First-principles data

Ta2NbPt [P42/mmc] / r2SCAN meta-GGA / bulk modulus K: 232 GPa